Simulation summary

amorphous SiO2 with 4.1 OH per nm², reaction O-H* + RuCpEt(CO)2 → O-RuEt(CO)2* + CpH (RuCpEt(CO)2 = dicarbonyl(cyclopentadienyl)(ethyl)ruthenium) at a full inhibitor layer of (dimethylamino)trimethylsilane (bound by SiMe3(NMe2) + H* → SiC3H9* + C2H7N; 2.8 per nm²), 1.45 nm² cell, gas at 10 Pa; transition-state theory on optB88-vdW//r2SCAN+rVV10 (remark: not checked against measurements; one patch of a glass that a learned potential made; the separated products may be too high; the slab has a lower form; with estimated vibrations); Ea,des of the gaseous product at 250 °C (Arrhenius): 0.58 eV; decadic logarithm of the rate constant for release of the gaseous product from the surface in s⁻¹ at 250 °C: 11.0
amorphous Si3N4 with 4.3 NH2 and 4.3 NH per nm², reaction C5H9O2* + H2O → tBuCOOH + OH* at a full inhibitor layer of pivalic acid (bound by tBuCOOH + NH2* → C5H9O2* + NH3; 3.4 per nm²), 1.16 nm² cell, gas at 10 Pa; transition-state theory on r2SCAN+rVV10 (remark: this method missed its lab check on layers' densities and losses; its edge-sharing tetrahedra may be unusually reactive; one patch of a glass that a learned potential made; the slab has a lower form); Ea,des of the gaseous product at 250 °C (Arrhenius): 0.87 eV; lg(A/s⁻¹), desorption of the gaseous product, T = 250 °C: 17.7; decadic logarithm of the rate constant for release of the gaseous product from the surface in s⁻¹ at 250 °C: 9.2